Calculated properties

Co8Al (space group I4/mmm) by DFT (r2SCAN) -> shear modulus 92 GPa, Young's modulus 239 GPa
trigonal Ba4 Ca4 F19 H5 Sr4 (space group P3m1) by hybrid DFT (HSE06) -> computed band gap 4.91 eV
orthorhombic B10 Fe1 La2 (space group Pbam) by DFT (r2SCAN) -> density 5.37 g/cm³, energy above competing phases -1 meV/atom, cohesive energy 6.31 eV/atom, states at Fermi level 0.17 per eV per atom
SnGeTeSe (space group P63mc) by hybrid DFT (HSE06) -> computed least direct gap 0.51 eV, computed band gap with spin-orbit coupling 0.00 eV
hexagonal Ni4 Sc1 Si1 (space group P6_3/mmc) by DFT (r2SCAN) -> volume 12.7 Å³ per atom
rhombohedral As2 Se5 Sr6 Zn2 (space group R-3m), neutral selenium vacancy, Se-rich by r²SCAN+rVV10 -> formation energy 4.62 eV
orthorhombic Al1 As2 Cs1 Li2 (space group Ibam) by r²SCAN+rVV10 -> bulk modulus 29 GPa
rhombohedral Ba1 N2 Sn1 (space group R-3m) by DFT (r2SCAN) -> magnetic moment 0.00 μB per atom
HP-vanadyl diphosphate by DFT (r2SCAN) -> magnetic moment 0.00 μB per atom
cubic Al1 Ba1 La1 O6 Sn1 (space group F-43m), (311) facet by DFT (r2SCAN) -> surface energy 1.30 J/m²
Ho3PON4 (space group I4/mcm) by r²SCAN+rVV10 -> bulk modulus 201 GPa
trigonal Bi1 Br3 Se4 W2 (space group P312) by DFT (r2SCAN) -> formation energy -0.68 eV per atom